Compound & Symmetry & Method & Result \\
\hline
Cd$_{2}$SrP$_{2}$ & C2/m & DFT-PBEsol & highest Gamma-point phonon wavenumber of the calculated cell 286.9 cm⁻¹ \\
In$_{4}$Sb$_{3}$As & P-43m & PBE+D3(BJ) & highest Gamma-point phonon wavenumber of the calculated cell 192.1 cm⁻¹; mixing energy relative to InSb and InAs in the F-43m structure 14.72 meV/atom \\